Calculated properties

| Compound | Space group | System | Functional | Remark | Result |
|---|---|---|---|---|---|
| monoclinic ZrO2 | P21/c | La on Zr's site next to a vacancy of O, charge 0, spin 1/2, on the O site with 3 Zr at a mean 2.09 Å, about C1 symmetry, nucleus: O with 4 Zr at 2.16 to 2.31 Å, 5.65 Å from the atom with the most spin | DD-PBE0 on HSE06 geometries | - | isotropic part of the ¹⁷O hyperfine tensor -18.2 MHz; uniaxial hyperfine constant b of the oxygen-17 nucleus (A∥ = a + 2b) -1.90 MHz; ¹⁷O quadrupole coupling constant -0.93 MHz; Voronoi spin population of the atom 0.015 electrons |
| AlN (aluminum nitride) | P6_3mc, no. 186 | sodium interstitial at an a-type edge dislocation threading along [0001], Burgers vector 1/3⟨11-20⟩, line along [0001], glide plane (1-100), core structure: 4 ring, one defect per 10.0 Å of line | r²SCAN | - | d_min(Na–X) in bulk, X = any neighboring atom, charge state +1 2.10 angstrom; q_Löwdin(Na), bulk, defect charge +1 0.89 e |
| Si2CN4 (silicon carbodiimide nitride) | Aea2, no. 41 | vanadium incorporated on the C sublattice | G₀W₀@r²SCAN + r²SCAN relaxation energies | not converged with the cell's size; less sure for a partly filled d or f shell; a charge may not be stable; the carriers may be the host's own; the host's gap may be too narrow; not checked against measurements | (+2/+1) level relative to the valence band maximum 0.04 eV |
| MoS2 (molybdenum(IV) sulfide) | - | primary knock-on molybdenum atom, 2H stacking, CN = 6 (S), 150-atom cell, 0 K, cell parameters from r2SCAN+rVV10, launched in the [-1 0.5 0.5 0.29] direction, 24° off the nearest bond, miss distance 1.0 Å from the S atom 2.2 Å in front | r²SCAN molecular dynamics | - | maximum PKA displacement at a recoil energy of 6.91 eV 0.82 angstrom; maximum PKA displacement at a recoil energy of 11.9 eV 1.68 angstrom; maximum PKA displacement at a recoil energy of 14.3 eV 2.01 angstrom; maximum PKA displacement at a recoil energy of 17.2 eV 2.47 angstrom; maximum PKA displacement at a recoil energy of 18.8 eV 2.79 angstrom; maximum PKA displacement at a recoil energy of 20.6 eV 3.70 angstrom |
| reaction 7/2 Ti(N(CH3)2)2Cl2(g) + 1/2 Si2Cl6(g) → TiSi(s) + 5/2 TiCl4(g) + 7 CH3NCH2(g) + 7/2 H2(g) | - | - | RPBE//rev-vdW-DF2 | this method missed its lab check, putting depositions too far uphill | electronic energy change of the reaction, ΔE 8.44 eV; reaction free energy at 200 °C with each gas at 1 bar 1.31 eV; reaction free energy at 300 °C with each gas at 1 bar 0.09 eV; reaction free energy at 400 °C with each gas at 1 bar -1.13 eV |
| tetragonal strontium titanium oxide | - | vanadium incorporated on the Ti sublattice, charge -1, spin 1, about C1 symmetry, nucleus: Ti with 6 O at 1.84 to 2.04 Å, 3.85 Å from the atom with the most spin | r²SCAN on HSE06 geometries | some of the distortion may be the host's own | Voronoi spin population of the atom 0.052 electrons |
| gaseous InCl(NH2) | - | name: amidochloroindium | binary-encounter-Bethe (BEB) theory on G0W0 levels//ωB97X-D3(BJ) | not checked against measurements | total electron-impact ionization cross section Q_ion(10 eV) 0.157 Å²; total electron-impact ionization cross section Q_ion(12 eV) 0.768 Å²; total electron-impact ionization cross section Q_ion(15 eV) 2.34 Å²; total electron-impact ionization cross section Q_ion(20 eV) 4.75 Å²; total electron-impact ionization cross section Q_ion(30 eV) 7.82 Å²; total electron-impact ionization cross section Q_ion(50 eV) 10.4 Å² |
| amorphous In-Ga-Zn oxide (In:Ga:Zn = 2:3:1) | - | O atom (bonded to 3 Ga at 1.86 to 1.93 Å), defect-free, quenched sample 7 | r²SCAN | such values missed their lab check; a learned potential made the glass | oxygen-17 quadrupolar coupling C_Q 4.89 MHz; quadrupole asymmetry parameter η 0.15 |
| Sc substituting for one Co atom at a depth of 2.1 Å in Al/Co-terminated CoAl(110) | - | - | r²SCAN+rVV10 on rescaled rev-vdW-DF2 geometries | the same calculation in rev-vdW-DF2 missed its lab check on pure metals; the slab may have a lower magnetic state; run without spin, though it may be magnetic | incorporation energy of Sc in place of Co with respect to crystalline Sc and ferromagnetic crystalline Co 1.06 eV; energy change on moving the impurity to this site from an equivalent site 4.1 Å below the surface -1.37 eV |
| reaction Mo(N(CH3)2)4* → Mo(N(CH3)2)3* + N(CH3)2* on Si-terminated tetragonal MoSi2(112) precovered with 3.6 N(CH3)2 per nm² | - | simulation cell of 1.65 nm² in the surface plane | harmonic transition-state theory on RPBE//rev-vdW-DF2 | may be too fast, as any rise to the separated fragments isn't counted; the reactant is unbound in this method, so this means little | 200 °C forward rate constant, log10(k/s⁻¹) -21.8; 300 °C forward rate constant, log10(k/s⁻¹) -16.0; 400 °C forward rate constant, log10(k/s⁻¹) -11.9 |
| a-In-Zn-O (cation ratio In:Zn = 1:3) | - | Zn atom (bonded to 4 O; 3.76 Å from the defect) at interstitial H (charge -1; as H on metal; nearest metals Zn at 1.6 Å, Zn at 1.7 Å, Zn at 2.7 Å, In at 2.9 Å and Zn at 3.2 Å) | r²SCAN | such values missed their lab check; a learned potential made the glass; usually not the lowest form at this charge; includes a lasting rearrangement of the glass | ⁶⁷Zn quadrupole coupling constant (C_Q) 7.5 MHz; quadrupole asymmetry parameter η 0.61 |
| (V_S + F) near the interface of monolayer MoS2 with an overlying amorphous HfO2 film | - | 1L-MoS2 side of interface 1, defect-interface separation 1.5 Å | HSE06+D3(BJ) | one site in one model; not checked against measurements | passivation reaction energy (exothermic negative), exchanging atoms with F2 gas molecules, Fermi level at mid-gap of monolayer MoS2 -3.77 eV; passivation reaction energy (negative if exothermic) from HF, releasing 1/2 H2 (Fermi level at mid-gap of monolayer MoS2) -0.87 eV |